{"compound": "CsCaHfF7", "space_group": "#63", "method": "r²SCAN", "average volume per atom [Å3/atom]": 16.8}
{"compound": "Y3ScO6", "space_group": "#206", "method": "r²SCAN", "hole self-trapping energy [eV]": 0.50, "energy of the self-trapped hole level above the valence band maximum [eV]": 1.48}
{"compound": "potassium pentafluorotellurate (KTeF5)", "space_group": "#129", "method": "HSE", "calculated Eg (direct) [eV]": 6.66, "calculated electronic band gap Eg with SOC included [eV]": 6.55}
{"compound": "beryllium-doped CuAlS2 with a dopant concentration of 10^18.8 cm⁻³, grown at 650 °C with anion and copper shares of 1 and 1 respectively", "method": "VASP (PBEsol with hybrid band edges)", "thermal ionisation energy of the acceptor [eV]": 0.331, "log10 of the compensating charge concentration in cm⁻³": 18.65, "supersaturation (μ − μ_sat) [eV]": -0.144}
{"compound": "CaAu12Pb3Bi2", "space_group": "#44", "system": "(011) slab", "method": "r²SCAN", "surface energy per unit area [J m-2]": 0.60}
{"compound": "cadmium thiogallate (CdGa2S4)", "space_group": "#115", "experimental value": "CdGa2S4 (I-4): band gap = 3.44 eV (298 K, direct; nature of gap disputed, absorption)", "method": "HSE06+D3", "calculated band gap [eV]": 1.77}
{"compound": "Li2Mg3F8", "space_group": "#12", "method": "r²SCAN", "D_calc [g cm⁻³]": 2.82, "E_hull (compound itself excluded from the hull) [meV/atom]": 20, "E_coh per atom [eV per atom]": 4.79}
{"compound": "Sn4As3", "space_group": "R-3m", "experimental value": "band gap = 0 eV (laitakarite type, a metal, no gap)", "method": "r2SCAN+rVV10", "calculated band gap [eV]": 0.00}